{"formula": "2×1-reconstructed Ge(100) with both atoms of each dimer terminated by one H apiece", "case": "reaction Ge-H* + MoF6 → Ge-MoF5* + HF, 1.28 nm² periodic slab, gas held at 10 Pa", "xc": "transition-state theory on r2SCAN+rVV10", "remark": "this method missed its lab check on sticking probabilities; an electron probably moves on adsorption; the path was followed in a higher electronic state; with estimated vibrations", "log10 of the prefactor of the reaction from the adsorbed state in s⁻¹ (250 °C)": 11.0, "log10 of the rate constant of the reaction from the adsorbed state in s⁻¹ (250 °C)": -3.1}
{"formula": "hydroxylated hexagonal La2O3(0001), with 10.0 OH per nm²", "case": "reaction Hf(NMe2)4 → Hf(NMe2)3* + NMe2* (Hf(NMe2)4 = tetrakis(dimethylamido)hafnium), 1.20 nm² cell, gas at 10 Pa", "xc": "transition-state theory on r2SCAN+rVV10", "remark": "this method missed its lab check on sticking probabilities; a lower path may exist; includes a rearrangement of the surface; the slab has a lower form; the surface has many forms, and lower ones may exist; with estimated vibrations", "log10 of the prefactor of the reaction from the adsorbed state in s⁻¹ (250 °C)": 12.9, "log10 of the rate constant of the reaction from the adsorbed state in s⁻¹ (250 °C)": 0.7}
{"formula": "OH- and H-passivated Si(100)-(2×1) with one of each on every dimer and the OH groups lined up on a single side of the row", "case": "reaction Si-H* + Ru(tmm)(CO)3 → Si-Ru(CO)3(tmm·H)* (Ru(tmm)(CO)3 = tricarbonyl(trimethylenemethane)ruthenium) at a full inhibitor layer of (dimethylamino)trimethylsilane (bound by SiMe3(NMe2) + H* → SiC3H9* + C2H7N; 3.4 per nm²), 1.18 nm² periodic slab, gas held at 10 Pa", "xc": "transition-state theory on r2SCAN+rVV10", "remark": "not checked against measurements; a surface atom is drawn up, over an unknown barrier; an electron may have moved between the precursor and the surface; from a constrained structure, not a true saddle; its electronic state is in doubt; other bonds change too; with estimated vibrations", "log10 of the prefactor of the reaction from the adsorbed state in s⁻¹ (250 °C)": 12.4, "log10 of the rate constant of the reaction from the adsorbed state in s⁻¹ (250 °C)": -48.3}
{"formula": "bare ruthenium(0001)", "case": "reaction [C4H9Si]H* + Hf(NMe2)4 → [C4H9Si]Hf(NMe2)3* + HNMe2 (Hf(NMe2)4 = tetrakis(dimethylamido)hafnium) at a full inhibitor layer of butylsilane (bound by SiH3(nBu) → SiC4H10* + H2; 6.3 per nm²), less one molecule per cell,, 1.57 nm² periodic slab, gas held at 10 Pa", "xc": "transition-state theory on r2SCAN+rVV10", "remark": "not checked against measurements; from a constrained structure, not a true saddle; the reference layer relaxed to a lower form; with estimated vibrations", "log10 of the prefactor of the reaction from the adsorbed state in s⁻¹ (250 °C)": 8.6, "log10 of the rate constant of the reaction from the adsorbed state in s⁻¹ (250 °C)": -66.2}
{"formula": "bare tungsten(110)", "case": "reaction [C6H6N]* + Hf(MeCp)2Me(OMe) → Me* + [C6H6N]Hf(MeCp)2(OMe)* (Hf(MeCp)2Me(OMe) = methoxo(methyl)bis(methylcyclopentadienyl)hafnium) at a full inhibitor layer of aniline (bound by aniline → C6H6N* + ½ H2; 2.7 per nm²), 1.48 nm² periodic slab, gas held at 10 Pa", "xc": "transition-state theory on r2SCAN+rVV10", "remark": "not checked against measurements; an unconfirmed saddle; with estimated vibrations", "log10 of the prefactor of the reaction from the adsorbed state in s⁻¹ (250 °C)": 9.7, "log10 of the rate constant of the reaction from the adsorbed state in s⁻¹ (250 °C)": -1.9}
{"formula": "bare Cu(111)", "case": "reaction Ru(dmpd)2 → Ru(dmpd)* + dmpd* (Ru(dmpd)2 = bis(2,4-dimethylpentadienyl)ruthenium) at a full inhibitor layer of butanethiol (bound by BuSH → C4H9S* + ½ H2; 6.1 per nm²), less one molecule per cell,, 1.48 nm² cell, gas at 10 Pa", "xc": "transition-state theory on r2SCAN+rVV10", "remark": "not checked against measurements; a surface atom is drawn up, over an unknown barrier; from a constrained structure, not a true saddle; its electronic state is in doubt; with estimated vibrations", "log10 of the prefactor of the reaction from the adsorbed state in s⁻¹ (250 °C)": 14.4, "log10 of the rate constant of the reaction from the adsorbed state in s⁻¹ (250 °C)": -36.3}
{"formula": "bare cubic TaN(100), distorted", "case": "reaction HfCp(OMe)3 → Hf(C5H5)(OMe)2* + OMe* (HfCp(OMe)3 = (cyclopentadienyl)trimethoxohafnium), 1.54 nm² periodic slab, gas held at 10 Pa", "xc": "transition-state theory on r2SCAN+rVV10", "remark": "this method missed its lab check on sticking probabilities; a structure isn't fully relaxed; the ideal slab's distortion is peculiar to this cell; with estimated vibrations", "log10 of the prefactor of the reaction from the adsorbed state in s⁻¹ (250 °C)": 12.6, "log10 of the rate constant of the reaction from the adsorbed state in s⁻¹ (250 °C)": -5.2}
{"formula": "a-MoO3 surface (4.1 OH nm⁻²) representing the native oxide of molybdenum", "case": "reaction Ru(tmm)(CO)3 → Ru(tmm)(CO)2* + CO (Ru(tmm)(CO)3 = tricarbonyl(trimethylenemethane)ruthenium) at a full inhibitor layer of acetic acid (bound by AcOH + OH* → C2H3O2* + H2O; 4.1 per nm²), 1.46 nm² periodic slab, gas held at 10 Pa", "xc": "transition-state theory on r2SCAN+rVV10", "remark": "not checked against measurements; a structure isn't fully relaxed; from a constrained structure, not a true saddle; one patch of a glass that a learned potential made; the reference layer relaxed to a lower form; with estimated vibrations", "log10 of the prefactor of the reaction from the adsorbed state in s⁻¹ (250 °C)": 14.0, "log10 of the rate constant of the reaction from the adsorbed state in s⁻¹ (250 °C)": -3.2, "log10 of the reverse rate constant in s⁻¹ (250 °C)": 5.9}
{"formula": "bare molybdenum(110)", "case": "reaction Mo(cht)(CO)3 → Mo(cht)(CO)2* + CO* (Mo(cht)(CO)3 = tricarbonyl(cycloheptatriene)molybdenum) at a full inhibitor layer of pyridine (bound by pyridine → C5H4N* + ½ H2; 4.6 per nm²), 1.54 nm² periodic slab, gas held at 10 Pa", "xc": "transition-state theory on r2SCAN+rVV10", "remark": "not checked against measurements; a spectator ligand has slipped on or left its metal; from a constrained structure, not a true saddle; the inhibitors move aside, over an unknown barrier; the top is only an upper limit; the top may be a constrained point on the way into the layer; the top of the way in, as none of the reaction's own was located; with estimated vibrations", "log10 of the prefactor of the reaction from the adsorbed state in s⁻¹ (250 °C)": 10.1}
{"formula": "β-Si3N4(0001) functionalized with Si-H (6.0 nm⁻²) and NH (6.0 nm⁻²)", "case": "reaction Si-H* + MoCl5 → Si-MoCl4* + HCl, 1.50 nm² periodic slab, gas held at 10 Pa", "xc": "transition-state theory on r2SCAN+rVV10", "remark": "this method missed its lab check on sticking probabilities; an approximate top, which may be no true saddle; includes a rearrangement of the surface; the adsorbed molecule has a nearly broken bond", "log10 of the prefactor of the reaction from the adsorbed state in s⁻¹ (250 °C)": 13.2, "log10 of the rate constant of the reaction from the adsorbed state in s⁻¹ (250 °C)": -0.7}
{"formula": "wurtzite CoO(0001) with 5.7 bridging OH per nm² (a model of cobalt's native oxide)", "case": "reaction HfCl4 → HfCl3* + Cl* at a full inhibitor layer of (dimethylamino)trimethylsilane (bound by SiMe3(NMe2) + H* → SiC3H9* + C2H7N; 2.8 per nm²), 1.40 nm² cell, gas at 10 Pa", "xc": "transition-state theory on r2SCAN+rVV10", "remark": "not checked against measurements; with estimated vibrations", "log10 of the prefactor of the reaction from the adsorbed state in s⁻¹ (250 °C)": 11.7, "log10 of the rate constant of the reaction from the adsorbed state in s⁻¹ (250 °C)": -1.9}
{"formula": "OH-terminated amorphous HfO2 (6.7 OH nm⁻²)", "case": "reaction O-[C3H9Si]* + Y(MeCp)3 → O-Y(MeCp)2* + [C3H9Si]MeCp (Y(MeCp)3 = tris(methylcyclopentadienyl)yttrium) at a full inhibitor layer of (dimethylamino)trimethylsilane (bound by SiMe3(NMe2) + H* → SiC3H9* + C2H7N; 2.5 per nm²), less one molecule per cell,, 1.19 nm² periodic slab, gas held at 10 Pa", "xc": "transition-state theory on r2SCAN+rVV10", "remark": "not checked against measurements; a higher saddle may lie on the way; a spectator ligand has slipped on or left its metal; one patch of a glass that a learned potential made; with estimated vibrations", "log10 of the prefactor of the reaction from the adsorbed state in s⁻¹ (250 °C)": 10.7, "log10 of the rate constant of the reaction from the adsorbed state in s⁻¹ (250 °C)": -23.2}
{"formula": "hydroxylated rutile-type SnO2(110) with 4.7 μ1-OH and 4.7 μ2-OH per nm²", "case": "reaction O-[C3H9Si]* + MoCl5 → O-MoCl4* + [C3H9Si]Cl at a full inhibitor layer of (dimethylamino)trimethylsilane (bound by SiMe3(NMe2) + H* → SiC3H9* + C2H7N; 2.3 per nm²), 1.29 nm² periodic slab, gas held at 10 Pa", "xc": "transition-state theory on r2SCAN+rVV10", "remark": "not checked against measurements; from a constrained structure, not a true saddle; sensitive to the slab's thickness; with estimated vibrations", "log10 of the prefactor of the reaction from the adsorbed state in s⁻¹ (400 °C)": 12.4, "log10 of the rate constant of the reaction from the adsorbed state in s⁻¹ (400 °C)": -8.5}
{"formula": "α-cristobalite SiO2(101) with 4.9 single silanols per nm²", "case": "reaction Mo(PhEt)2 → Mo(PhEt)* + PhEt (Mo(PhEt)2 = bis(ethylbenzene)molybdenum), 1.63 nm² cell, gas at 10 Pa", "xc": "transition-state theory on r2SCAN+rVV10", "remark": "this method missed its lab check on sticking probabilities; a lower path may exist; the products lie above the transition state", "log10 of the prefactor of the reaction from the adsorbed state in s⁻¹ (250 °C)": 12.5, "log10 of the rate constant of the reaction from the adsorbed state in s⁻¹ (250 °C)": -10.9}
{"formula": "OH-terminated amorphous Al2O3 (7.2 OH nm⁻²)", "case": "reaction O-[C3H9Si]* + WOCl4 → O-WCl4(O[C3H9Si])* at a full inhibitor layer of (dimethylamino)trimethylsilane (bound by SiMe3(NMe2) + H* → SiC3H9* + C2H7N; 2.7 per nm²), 1.11 nm² periodic slab, gas held at 10 Pa", "xc": "transition-state theory on r2SCAN+rVV10", "remark": "not checked against measurements; one patch of a glass that a learned potential made; the slab has a lower form; with estimated vibrations", "log10 of the prefactor of the reaction from the adsorbed state in s⁻¹ (400 °C)": 11.6, "log10 of the rate constant of the reaction from the adsorbed state in s⁻¹ (400 °C)": 0.5}
{"formula": "bare TiN(100) slab", "case": "reaction [C2H6N]* + RuCpEt(CO)2 → [C2H6N]Ru(C5H5)Et(CO)* + CO (RuCpEt(CO)2 = dicarbonyl(cyclopentadienyl)(ethyl)ruthenium) at a full inhibitor layer of bis(dimethylamino)dimethylsilane (bound by SiMe2(NMe2)2 → SiC4H12N* + C2H6N*; 1.1 per nm²), less one molecule per cell,, 1.78 nm² periodic slab, gas held at 10 Pa", "xc": "transition-state theory on r2SCAN+rVV10", "remark": "not checked against measurements; an unconfirmed saddle; with estimated vibrations", "log10 of the prefactor of the reaction from the adsorbed state in s⁻¹ (250 °C)": 13.1, "log10 of the rate constant of the reaction from the adsorbed state in s⁻¹ (250 °C)": -10.6}
{"formula": "hydroxylated monoclinic ZrO2(-111) slab with 4.5 bridging OH groups per square nanometre, bearing the O-H* + MoO2Br2 → O-MoO2Br* + HBr product", "case": "reaction MoO2Br* + H2 → MoHOBr(OH)*, 1.33 nm² periodic slab, gas held at 10 Pa", "xc": "transition-state theory on r2SCAN+rVV10", "remark": "not checked against measurements; with estimated vibrations", "log10 of the prefactor of the reaction from the adsorbed state in s⁻¹ (250 °C)": 11.3, "log10 of the rate constant of the reaction from the adsorbed state in s⁻¹ (250 °C)": -4.9}
{"formula": "2×1 reconstruction of the Si0.5Ge0.5 (100) surface terminated with one hydrogen per dimerized atom", "case": "reaction Si-H* + SiH3Cl → Si-Cl* + SiH4, 1.22 nm² periodic slab, gas held at 10 Pa", "xc": "transition-state theory on r2SCAN+rVV10", "remark": "this method missed its lab check on sticking probabilities; one random arrangement of the alloy; with estimated vibrations", "log10 of the prefactor of the reaction from the adsorbed state in s⁻¹ (250 °C)": 12.4, "log10 of the rate constant of the reaction from the adsorbed state in s⁻¹ (250 °C)": -3.6}
{"formula": "bare cobalt(0001)", "case": "reaction HfCl4 → HfCl3* + Cl* at a full inhibitor layer of butylphosphonic acid (bound by BuPO3H2 → PC4H10O3* + ½ H2; 5.4 per nm²), less one molecule per cell,, 1.47 nm² periodic slab, gas held at 10 Pa", "xc": "transition-state theory on r2SCAN+rVV10", "remark": "not checked against measurements; from a constrained structure, not a true saddle; the inhibitors move aside, over an unknown barrier; the top may be a constrained point on the way into the layer; with estimated vibrations", "log10 of the prefactor of the reaction from the adsorbed state in s⁻¹ (250 °C)": 12.4, "log10 of the rate constant of the reaction from the adsorbed state in s⁻¹ (250 °C)": 13.0, "log10 of the reverse rate constant in s⁻¹ (250 °C)": 4.9, "log10 of the forward rate per site in s⁻¹, ignoring the reverse reaction (250 °C)": 3.6}
{"formula": "amorphous Ta2O5 with 4.7 OH per nm², carrying the product of O-H* + Ru(cymene)(chd) → O-Ru(cymene)(chd·H)*", "case": "reaction Ru(cymene)(chd·H)* + H2 → Ru(chd·H)(H2)* + cymene (with the co-reactant's H-H bond parted), 1.27 nm² cell, gas at 10 Pa", "xc": "transition-state theory on r2SCAN+rVV10", "remark": "not checked against measurements; a lower path may exist; an approximate top, which may be no true saddle; an unconfirmed saddle; one patch of a glass that a learned potential made; the slab has a lower form; with estimated vibrations", "log10 of the prefactor of the reaction from the adsorbed state in s⁻¹ (250 °C)": 11.8, "log10 of the rate constant of the reaction from the adsorbed state in s⁻¹ (250 °C)": 1.0}
{"formula": "amorphous WO3 with 4.1 OH per nm² (a model of tungsten's native oxide)", "case": "reaction O-[C5H13O2Si]* + HfCl4 → O-HfCl3* + [C5H13O2Si]Cl at a full inhibitor layer of trimethoxy(propyl)silane (bound by Si(nPr)(OMe)3 + H* → SiC5H13O2* + CH4O; 2.0 per nm²), less one molecule per cell,, 1.46 nm² cell, gas at 10 Pa", "xc": "transition-state theory on r2SCAN+rVV10", "remark": "not checked against measurements; a higher saddle may lie on the way; an unconfirmed saddle; one patch of a glass that a learned potential made; with estimated vibrations", "log10 of the prefactor of the reaction from the adsorbed state in s⁻¹ (250 °C)": 13.1, "log10 of the rate constant of the reaction from the adsorbed state in s⁻¹ (250 °C)": -11.5}
{"formula": "bare Pt(111)", "case": "reaction MoO2(acac)2 → MoO2(acac)* + acac* (MoO2(acac)2 = bis(acetylacetonato)dioxomolybdenum), 1.67 nm² cell, gas at 10 Pa", "xc": "transition-state theory on r2SCAN+rVV10", "remark": "this method missed its lab check on sticking probabilities; a lower path may exist; a structure isn't fully relaxed; the saddle covers only part of the step; with estimated vibrations", "log10 of the prefactor of the reaction from the adsorbed state in s⁻¹ (250 °C)": 15.4, "log10 of the rate constant of the reaction from the adsorbed state in s⁻¹ (250 °C)": -0.3}
{"formula": "Cu2O(100) with 5.6 bridging OH per nm² (a model of copper's native oxide), carrying the product of Ru(cymene)(chd) → C16H21Ru* + H* (by C-H scission, and then H2O leaves to the gas, taking the surface's OH with it)", "case": "reaction Ru(cymene)(C6H7)* + H2 → RuH(C6H7)(cymene·H)*, 1.43 nm² periodic slab, gas held at 10 Pa", "xc": "transition-state theory on r2SCAN+rVV10", "remark": "not checked against measurements; a lower path may exist; the precursor's own reaction is doubtful; with estimated vibrations", "log10 of the prefactor of the reaction from the adsorbed state in s⁻¹ (250 °C)": 12.5, "log10 of the rate constant of the reaction from the adsorbed state in s⁻¹ (250 °C)": -3.0}
{"formula": "bare NiSi(010) surface, indexed in Pnma with b as the shortest axis", "case": "reaction MoO2Cl2 → MoO2Cl2* (between the inhibitors) at a full inhibitor layer of butanethiol (bound by BuSH → C4H9S* + H*; 4.4 per nm²), less one molecule per cell,, 1.13 nm² periodic slab, gas held at 10 Pa", "xc": "transition-state theory on r2SCAN+rVV10", "remark": "not checked against measurements; from a constrained structure, not a true saddle; the reference layer relaxed to a lower form; the slab has a lower form; the top may be a constrained point on the way into the layer; with estimated vibrations", "log10 of the prefactor of the reaction from the adsorbed state in s⁻¹ (400 °C)": 12.2, "log10 of the rate constant of the reaction from the adsorbed state in s⁻¹ (400 °C)": 9.7}